Calculations on the O–F complex (Oᵢ–Fᵢ) in diamond cubic Si (space group Fd3̄m, no. 227) (charge -1, Cs symmetry) with RPBE at r2SCAN's lattice yield an O–Si separation averaged over 2 neighbours of the defect's oxygen atom (64-site supercell, single-k-point sampling) of 1.665 angstrom and a F-Si bond distance at the defect in the 64-site cell with one k-point of 1.933 angstrom.